Task: estimate the HSE06 with spin–orbit coupling result for n-type carriers in Zr2Pt2AlSb (space group No. 122).
Answer: Seebeck coefficient (1e+18 cm⁻³ doping, 900 K) -716 μV/K, Seebeck coefficient (1e+19 cm⁻³ doping, 900 K) -524 μV/K, Seebeck coefficient (1e+20 cm⁻³ doping, 900 K) -328 μV/K and Seebeck coefficient (1e+21 cm⁻³ doping, 900 K) -148 μV/K

Q: What does r2SCAN give for BaPd(SeO3)2 (space group No. 15) (at 300 kelvin)?
A: The lattice contribution to the thermal conductivity is 1.4 W m-1 K-1, the isotopically pure lattice thermal conductivity is 1.4 W m-1 K-1, the lattice thermal conductivity at a grain size of 100 nm is 1.2 W m-1 K-1, the lattice heat diffusivity is 0.74 mm²/s, the constant-volume heat capacity is 1.87 MJ/(m³ K) and the anharmonic phonon line width in % of frequency (heat-capacity-weighted average) is 3.8.